Within MS2, TaWCo6 [P-6m2] (ε = -3% along [0001], all other strain components zero) is found to have a density of states N(E) averaged over approximately E_F ± 0.2 eV of 0.798 states/eV per atom.

Within PBE, Ga2InBi3 [P-3m1] is found to have an average volume per atom of 28.4 Å^3/atom.

Within WC, TiFeCoNi [P4mm] (on the lattice of TiFeCoPt) is found to have a density of states N(E) averaged over approximately E_F ± 0.2 eV of 0.934 states/eV per atom, an average Fermi velocity of 1.918 10⁵ m/s, a spin polarisation in the vicinity of the Fermi level of -63.87 % and a largest on-site spin moment of 2.322 μ_B.

Within SevenNet-0 (machine-learned potential), Ga2AsBi [P-4m2] is found to have an average volume per atom of 28.3 Å^3/atom.

Within PBEsol, Ba3HfTi2O9 [Cmm2] (remark: doubtful) is found to have a m_h* (harmonic average over directions) of 1.162 m_0.

Ti2YAl3O9 [Cmmm] was studied in SevenNet-l3i5 (machine-learned potential), where its average volume per atom equals 9.9 Å^3/atom.

Within AM05, CrMoO6 [P2_1/m] ((001) in-plane biaxial strain of -2.25%) (remark: doubtful) is found to have a m_h* (harmonic average over directions) of 1.666 m_0.

Within GFN1-xTB (tight binding), CoAuNi2Si4 [Pm] (remark: doubtful: it relaxed to a cell whose proportions differ from the given one's by over 8%; without LO-TO splitting) is found to have a highest optical phonon frequency at Γ of 339 1/cm.